DFT results

When a (111) film of Y2FeGa6 (about 15 Å thick (on the ordered crystal's own axes), with Zn for the outermost Ga) is calculated with DFT-HSE06, the electronic density of states near the Fermi level (within about 0.2 eV) is 0.344 states/eV per atom, the spin polarization near the Fermi level is -4.60 % and the maximum spin magnetic moment on a single atom is 2.917 μ_B.

We ran DFT-r2SCAN on the (10-10) face of CoAlF6 in No. 148 (4.3 Å thick layer) and found that its total magnetic moment per atom is 0.5 μ_B/atom.

When a neutral C vacancy (VC) (next to 6 Nb) in Ti2WNb2C5 in No. 160 (40-atom host supercell, chemical potentials taken from the elemental phases) is calculated with MACE-MPA-0 (machine-learned potential), the ΔE_f is 0.1 eV.

When a neutral Ta vacancy (VTa) in Ta3In in No. 223 (32-atom supercell, Ta-rich conditions) is calculated with rev-vdW-DF2 (remark: doubtful: it includes the strain energy of another functional's geometry), the ΔE_f is 1.8 eV.

When a neutral As vacancy (site 2 of 2) in CuPbAsS3 in Pmn21 (24-atom cell, from the pure elements) is calculated with DFT-r2SCAN, the ΔE_f is 2.6 eV.

We ran GW (G0W0 from PBEsol) on Ca4Zn4As3PH4 in No. 8 and found that its computed energy gap is 1.7 eV.

When the (11-20) face of KZnP in No. 194 (8.1 Å thick layer) is calculated with DFT-PBEsol, the surface energy per unit area is 0.6 J m-2.

When a neutral N vacancy (VN) in HfZrN2 in No. 187 (48 atoms per supercell) is calculated with AM05, the electronic density of states near the Fermi level (within about 0.4 eV) is 0.281 states/eV per atom.

We ran MACE-MPA-0 (machine-learned potential) on Ba4Hg2AsP3 in No. 8 and found that its atomic volume is 32 A^3/atom.

We ran BLYP+D3 on the (11-20) face of RbTlS in No. 156 (10.7 Å thick layer) and found that its conduction band minimum below the vacuum level is 1.6 eV.

When YTaN2O in No. 26 is calculated with DFT-HSE06 (remark: doubtful), the average electron effective mass is 1.01 m0.

We ran DFT (LDA) on a substitutional Te impurity at the Se site (TeSe) (site 5 of 5) in Sn4Ge4SSe7 in No. 6 (substitution level 1/14) and found that its computed maximum gap around the Fermi energy is 0.635 eV and its computed occupied-unoccupied gap is 0.635 eV.